Simulation summary

According to LAK on r2SCAN geometries, an O atom (neighbours Ga at 1.82 Å (which has 4 O), Ga at 1.83 Å (4 O); 3.11 Å from the defect) at an O vacancy (charge 0; the missing O was bonded to 2 In, 1 Ga and 1 Zn; nearest metals Ga at 2.0 Å, Zn at 2.5 Å, In at 2.6 Å, In at 2.9 Å and Zn at 3.3 Å) in amorphous InGaZnO4 of low density (4.75 g/cm³) (remark: such values missed their lab check; a learned potential made the glass) has a ¹⁷O quadrupolar coupling constant C_Q of -5.45 MHz and a η_Q of 0.55.